Crystal & Space group & Functional & Mn spin moment [μ_B] & measured \\
\hline
cubic perovskite potassium manganese fluoride & Pm-3m, no. 221 & HSEsol & 4.21 & ordered moment = 5.1 μB (perovskite, for Mn, neutron diffraction) \\